Computed values

We ran HSE06-D3(BJ)//r²SCAN+rVV10 with a ωB97M-V cluster correction on the etch step (*O)3Si(OH) + HF(g) + HF(g) → (*O)2SiF(OH) + *OH + HF(g) (HF breaking the Si-O back bond, with a second HF as the proton's relay) on amorphous SiO2 with 1.4 free OH per nm² (at the Si that starts bonded to O at 1.62, O at 1.63, O at 1.65 and O at 1.66 Å, whose 1.66 Å bond breaks, 1.45 nm² cell) (remark: not checked against measurements; a lower adsorbed state, with the proton already passed, may exist; one patch of a glass that a learned potential made; one site of one small amorphous model; the surface is metastable, as it has a lower form) and found that its co-adsorption energy of both molecules before reaction (negative if bound) is -1.20 eV.
When a ligand-transfer intermediate in the gas-phase reaction AlCl3 + AlH(CH3)2 → AlHCl2 + Al(CH3)2Cl (singlet state, old and new bonds both present) is calculated with ωB97M-V//ωB97X-D3(BJ) (remark: not checked against measurements), the enthalpy at 298 K relative to the separated reactants is -144.9 kJ/mol.
We ran RPBE//r²SCAN+rVV10 on the reaction Zr(CH3)2* + F* + CH4(g) → Zr(CH3)3* + HF(g) at a top Zr atom (originally bonded to already come out onto the surface, 6.4 Å from its site, and has 6 F) on fluorinated m-ZrO<sub>2</sub>(-111) with 18.0 F/nm² (rebuilt surface, 1.33 nm² simulation cell) (remark: not checked against measurements; includes a rearrangement of the surface; the surface has many rebuilt forms, and lower ones may exist; the surface is metastable, as it has a lower form) and found that its reaction energy of the ligand's uptake is 1.68 eV.
When cyclopentadiene adsorbed on Ni(111) is calculated with detailed balance with unit sticking on r²SCAN+rVV10//rev-vdW-DF2 (remark: the same calculation in rev-vdW-DF2 missed its lab check on binding energies), the log10 of the desorption rate constant in s⁻¹ (200 °C) is -1.9, the log10 of the desorption rate constant in s⁻¹ (300 °C) is 1.4 and the log10 of the desorption rate constant in s⁻¹ (400 °C) is 3.8.